DFT results

bare NiAl(110), surface Ni atom (bonded to 6 Al and 3 Ni, and to N of the adsorbate; 0.1 Å below the adsorbate-free surface's top heavy atom; one of 2 alike) beside adsorbed atomic N, coverage 1.08 per nm² by RPBE ΔSCF on r²SCAN+rVV10 geometries (remark: its lab check passed, but had no case like this; a bond of the surface opens) → Ni 2p3/2 core-electron binding energy (CEBE) from E<sub>F</sub> on a scale anchored to one measured line 852.68 eV, Ni 2p3/2 BE shift from the substrate signal -0.20 eV
OH⁻ formation from gaseous NiF(OH) by electron-induced ion-pair dissociation, leaving NiF⁺ by PBE0-D3(BJ)//ωB97X-D3(BJ) (remark: not checked against measurements) → thermochemical reaction threshold ΔE(0 K) 11.68 eV
RuO(CH<sub>2</sub>CHCH<sub>2</sub>)* → Ru(CH<sub>2</sub>CHCH<sub>2</sub>)* + O* on Ru(0001) by non-spin-polarized r²SCAN+rVV10//rev-vdW-DF2 (remark: the same calculation in rev-vdW-DF2 missed its lab check; these minima needn't be the lowest) → forward activation energy from the local minimum immediately preceding the transition state 0.211 eV, reverse barrier from the local minimum just after the transition state 0.422 eV
orthorhombic IrSi [Pnma, #62], (2 0 1) slab, outer planes as cut: Si/Si/Ir/IrSi at depths of 0.0/0.4/0.7/0.9 Å, axes: 5.6 × 3.3 × 6.3 Å by RPBE//rev-vdW-DF2 (remark: not checked against measurements) → surface formation energy (at mid-range chemical potentials) 2.20 J m-2